Computed values

the reaction TiCpCl* → Ti(Cp)* + Cl* on N/Ti-terminated TiN(100) / rev-vdW-DF2 (remark: this method puts whole depositions too far uphill) / ΔE_rxn (species adsorbed separately) 1.29 eV
Sn_Si in the surface plane of C54-TiSi₂(111) (Si termination), axis convention a < b < c / RPBE on rescaled rev-vdW-DF2 geometries (remark: the same calculation in rev-vdW-DF2 missed its lab check on pure metals; the clean surface is partly reconstructed) / formation energy of substitutional Sn on the Si site (relative to bulk solid α-Sn and Si) -0.18 eV / seg. energy (ref. like site at depth 4.4 Å, negative favors this site) -1.62 eV
InGaZnO₄ in the R3m structure with 11.1% Al occupancy of the In positions (dopant density 1.4×10²¹ cm⁻³), periodically doped crystal with unmixed Ga and Zn layers, dopants neutral, r2SCAN cell kept as before doping / DFT (r2SCAN) (remark: not checked against measurements) / mean normal strain (ε_xx + ε_yy + ε_zz)/3 on freeing the cell -0.501 % / c-axis lattice strain upon cell relaxation -0.143 % / relative linear expansion perpendicular to c expected on cell optimization -0.680 % / dopant-induced linear strain normalized to dopant density -3.68 Å³ / theoretical lattice-strain component of ΔE_g upon doping 0.049 eV
decomposition of adsorbed CHCHCHCHC to adsorbed CHCHCHC and adsorbed CH on the Rh(111) surface / RPBE//rev-vdW-DF2 / forward barrier E_a,fwd, referenced to the adsorbed reactant 1.09 eV
bare Mo(110) versus amorphous SiO2 with 4.1 OH per nm², initial uptake of tetrakis(ethylmethylamido)hafnium with no inhibitor, precursor at 10 Pa / transition-state theory on rev-vdW-DF2//r2SCAN+rVV10 (no better than guessing on published processes) (remark: this method missed its lab check on sticking probabilities; first steps on ideal surfaces, not a film's selectivity; one patch of a glass that a learned potential made; the slab has a lower form; this approach missed its lab check on selectivity; uptake on Mo(110) may be too high; uptake on SiO2 may be too high) / log10 of the relative uptake rate on Mo(110) versus SiO₂ at 150 °C 0.0 / log10 of the relative uptake rate on Mo(110) versus SiO₂ at 250 °C 0.0 / log10 of the relative uptake rate on Mo(110) versus SiO₂ at 350 °C 0.0
the reaction Mo(N(CH3)2)2* + O* → Mo(CH3NCH2)(N(CH3)2)* + OH* on Mo(111) / harmonic transition-state theory on rev-vdW-DF2 (remark: this method missed its lab check on barriers) / lg(k_f/s⁻¹) at 200 °C, site-normalised, unit coverages 4.7 / lg(k_f/s⁻¹) at 300 °C, site-normalised, unit coverages 6.1 / lg(k_f/s⁻¹) at 400 °C, site-normalised, unit coverages 7.1 / log10 of the reverse rate constant in s⁻¹ at 300 °C, per site at unit coverages 9.3
OH-terminated α-cristobalite SiO₂(101), 4.9 single SiOH/nm², reaction O-Hf(NEtMe)3* + H2 → O-HfH(NEtMe)2* + HNEtMe (co-reactant's ligand exchange; following O-H* + Hf(NEtMe)4 → O-Hf(NEtMe)3* + HNEtMe; the grafted Hf is bonded to one O and one OH of the surface), 1.63 nm² supercell / transition-state theory on rev-vdW-DF2//r2SCAN+rVV10 (remark: r2SCAN+rVV10 missed its lab check on barriers; a lower path may exist; the products lie above the transition state) / lg(r/s⁻¹) per free surface site, gas → TS, 1 Torr, 100 °C -10.8 / lg(r/s⁻¹) per free surface site, gas → TS, 1 Torr, 200 °C -7.7 / lg(r/s⁻¹) per free surface site, gas → TS, 1 Torr, 300 °C -5.8 / lg(r/s⁻¹) per free surface site, gas → TS, 1 Torr, 400 °C -4.4
F-terminated β-Ga₂O₃(010) (11.6 F/nm²), reaction GaH* + F* + SiH4(g) → GaH2* + SiH3F(g) at a top Ga atom (originally bonded to 3 F and 2 O), 1.37 nm² supercell / rev-vdW-DF2//r2SCAN+rVV10 (remark: not checked against measurements; a state may be metastable; the surface is metastable, as it has a lower form) / reaction energy of ligand uptake 0.27 eV
cleavage of boron from surface-bound BBB, with B2 and B both staying adsorbed, on NiSi₂(111) terminated by silicon / harmonic transition-state theory on r2SCAN+rVV10//rev-vdW-DF2 (remark: the same calculation in rev-vdW-DF2 missed its lab check on barriers; the surface itself rearranges) / 200 °C forward rate constant, log10(k/s⁻¹) 0.9 / 300 °C forward rate constant, log10(k/s⁻¹) 3.1 / 400 °C forward rate constant, log10(k/s⁻¹) 4.7
amorphous indium gallium oxide with an atomic In:Ga ratio of 3:1, O atom (bonded to 3 In; 3.06 Å from the defect) at interstitial H (charge -1; as a hydroxyl; nearest metals In at 2.6 Å, In at 2.6 Å, In at 3.2 Å, Ga at 3.2 Å and In at 3.3 Å) / HSE06 on r2SCAN geometries (remark: such values missed their lab check; a learned potential made the glass; it may ionize in a larger cell; metals trap two of the electrons, and in HSE06 such forms are almost never as stable as charge +1) / ¹⁷O quadrupolar coupling constant C_Q 4.49 MHz
(112̄4) twin in WC-type MoP / RPBE (remark: not checked against measurements) / GBE (grain boundary energy) 1.614 J/m^2
polar Pca2₁ phase of HfO₂ with 6.25 cat.% V and N on 3.12% of anion sites, mechanically free, single Hf₃₀V₂O₆₂N₂ SQS, monodomain, long axis as 1, polarization as 3, sign of P taken from the fluorite reference / r2SCAN+rVV10 (remark: not checked against measurements) / piezoelectric tensor component d33 -2.1 pm/V / piezoelectric tensor component d31 -7.4 pm/V / piezoelectric tensor component d32 -2.4 pm/V / piezoelectric tensor component d15 -6.5 pm/V / piezoelectric tensor component d24 6.1 pm/V / thin-film piezoelectric coefficient d33,f along c, substrate-clamped -4.51 pm/V